First-principles data

## B3AlN2As2 (Pm, monoclinic)
r²SCAN results
remark: doubtful: a label or description may not fit the structure that was computed
average B-site bond length (first coordination sphere): 1.767 Å